Calculations on Cd3HgS2Se2 (space group R3m) (+3% biaxial strain in the (10-10) plane) with HSE06 (remark: without LO-TO splitting) yield a highest-frequency Γ mode without LO–TO splitting of 275 cm⁻¹.

With PBEsol, we obtain for Ba3SrCd2Sb4 (space group Cm, No. 8) a formation energy per atom of -0.89 eV atom⁻¹.

With HSE06, we obtain for Ag2SiSn (space group P4/mmm) an electronic DOS in a window of about ±0.2 eV centered on the Fermi energy of 0.313 states/eV per atom.

Calculations on La3PS2 (space group Immm, No. 71) with PBEsol yield a bulk modulus K of 86 GPa.

With rMS-RPBEl, we obtain for Fe3Pd2 (space group I4/mmm, No. 139) an electronic DOS in a window of about ±0.4 eV centered on the Fermi energy of 0.678 states/eV per atom, a spin polarization ratio near the Fermi energy of -48.93 % and a maximum atom-resolved spin moment of 3.010 μ_B.

With r²SCAN+SOC, we obtain for LaZrAg2Sb2 (space group P-3m1, No. 164) a cell volume per atom of 23.9 Å³/atom.

With LDA (VWN), we obtain for KTe (space group Pbam, No. 55) ((001) in-plane biaxial strain of -2.4%, no out-of-plane cell relaxation) a calculated band gap E_g of 0.68 eV.

Calculations on SrRuIrSi2 (space group I-4m2, No. 119) with AM05 yield an electronic DOS in a window of about ±0.2 eV centered on the Fermi energy of 0.452 states/eV per atom.

With GFN1-xTB (tight binding), we obtain for Sn2Si2Ge (space group R3m, No. 160) a cell volume per atom of 26.5 Å³/atom.

With vdW-DF3-opt1, we obtain for RbK2ScCl6 (space group R-3, No. 148) (uniaxial strain ∥ [11-20]: +1.5%) a calculated band gap E_g of 4.12 eV.

Calculations on Ta5Mo (space group P4/mmm, No. 123) with PBEsol yield an elastic stiffness constant C33 of 311.2 GPa, an elastic stiffness constant C44 of 49.71 GPa, a Poisson's ratio (Hill) of 0.370, an isotropic aggregate V_P of 4.316 km s⁻¹, a transverse elastic wave velocity in the polycrystal of 1.961 km s⁻¹ and an elastic-constant Debye temperature T_D of 254.9 K.

Calculations on LiCa2PO (space group P4/mmm, No. 123) with PBEsol yield a directional harmonic mean hole mass ⟨1/m_h*⟩⁻¹ of 0.163 m0, a G_VRH of 56.98 GPa, a Hill-averaged Young's modulus of 135.2 GPa, an elastic stiffness constant C11 of 165.0 GPa and an elastic stiffness constant C12 of 35.89 GPa.

With HSE06, we obtain for MgB2C2 (space group Pnnm) (+5.4% shear strain between [010] and [001]) a calculated band gap E_g of 2.24 eV.

Calculations on CsYTe2 (space group P63/mmc, No. 194) with PBEsol yield a cell volume per atom of 37.8 Å³/atom.

Calculations on Cu3NbSe3Te (space group R3m, No. 160) with PET-OMAD-S+D3(BJ) (machine-learned potential) yield a lowest Γ-point phonon frequency excluding acoustic modes (imaginary reported as negative) of 61.88 cm⁻¹, a mean phonon thermal conductivity κ_ph at a temperature of 300 K of 4.981 W/mK, an in-plane (⊥ c) lattice thermal conductivity at 300 K of 4.956 W/mK, a phonon thermal conductivity along the c-axis at 300 K of 5.030 W/mK and an isotropic average of the lattice thermal conductivity tensor at 300 K in the absence of isotopic disorder of 5.056 W/mK.

With r2SCAN, we obtain for Cd5Hg3S8 (space group P3m1, No. 156) (-3% equibiaxial strain in (0001)) (remark: without LO-TO splitting) a highest-frequency Γ mode without LO–TO splitting of 308 cm⁻¹.

With r2SCAN, we obtain for CaZrPbO5 (space group P-1, No. 2) (uniaxial strain ∥ [100]: +2.4%) a total energy per atom referenced to zero strain of 3.524 meV atom⁻¹ and a tension-positive uniaxial stress of 3.305 GPa.

With r2SCAN, we obtain for ScGa4AlAs6 (space group P3m1) (on the lattice of ScGa4AlP6) an average nearest-neighbor distance of 2.381 Å and an average distance from the As site to its 4 nearest neighbors of 2.399 Å.

With HSE06, we obtain for Sr2ScSbO6 (space group C2/m, No. 12) a calculated band gap E_g of 5.68 eV.

With r2SCAN, we obtain for Sc6AlGaSi4 (space group C2/m) a cell volume per atom of 18.7 Å³/atom.

Calculations on Li2BaP2 (space group I4/mmm, No. 139) with PET-OMAD-S (machine-learned potential) (remark: without LO-TO splitting) yield a highest-frequency Γ mode without LO–TO splitting of 406 cm⁻¹.

With PBEsol, we obtain for K2NiF4-type Ba2SnO4 (uniaxially strained by +1% along [001], zero transverse strain) a calculated minimum vertical band gap of 2.984 eV.

Calculations on In3AlSb4 (space group P-43m, No. 215) with r2SCAN (remark: without LO-TO splitting) yield a highest-frequency Γ mode without LO–TO splitting of 291 cm⁻¹.

With r²SCAN+D3(BJ), we obtain for Sr3Sc2Au2O5Se2 (space group I4/mmm, No. 139) (remark: doubtful) a mean high-frequency relative permittivity of 6.252 and a long-wavelength refractive index n_∞ averaged over polarisation directions of 2.500.

Calculations on MoOBr2I2 (space group C2/m, No. 12) (-0.75% equibiaxial strain in (001)) with LDA (remark: without LO-TO splitting) yield a highest-frequency Γ mode without LO–TO splitting of 633 cm⁻¹.

With GFN1-xTB (tight binding), we obtain for Al4P2AsSb (space group P-42m, No. 111) a G_VRH of 19.05 GPa, a Hill-averaged Young's modulus of 51.53 GPa, an elastic stiffness constant C11 of 85.43 GPa, an elastic stiffness constant C12 of 48.75 GPa, an elastic stiffness constant C13 of 43.99 GPa and an elastic stiffness constant C33 of 80.14 GPa.

With PET-OMat-S (machine-learned potential), we obtain for Cu4SiGeTe6 (space group Cm, No. 8) a formation energy per atom of -0.09 eV atom⁻¹.

With AM05, we obtain for KCdCl2Br (space group P4/mmm) a mean high-frequency relative permittivity of 3.482, a long-wavelength refractive index n_∞ averaged over polarisation directions of 1.866 and an optical birefringence (extraordinary minus ordinary) of 0.070.

With PBEsol+D3(BJ), we obtain for Al2TeSe4 (space group I4/m) (-3% uniaxial strain along [110], other dimensions held) a total energy per atom referenced to zero strain of 5.113 meV atom⁻¹ and a tension-positive uniaxial stress of -2.442 GPa.

Calculations on cubic antiperovskite Sr3GeO (space group Pm-3m, No. 221) with r2SCAN (remark: doubtful: the gap is so narrow that the bands may be crossed or inverted) yield a calculated band gap E_g of 0.11 eV.

With MACE-MPA-0 (machine-learned potential), we obtain for InGaAs2O8 (space group C2, No. 5) a cell volume per atom of 18.1 Å³/atom.

Calculations on NaCdGaTe3 (space group Cm, No. 8) with r2SCAN (remark: doubtful) yield a mean high-frequency relative permittivity of 6.628 and a long-wavelength refractive index n_∞ averaged over polarisation directions of 2.574.